DFT results

Zn₃CdTe₄ [P4̄3m, no. 215] / DFT-PBEsol / energy of mixing ΔE_mix (reference states: ZnTe and CdTe, both in space group F4̄3m) 9.815 meV atom⁻¹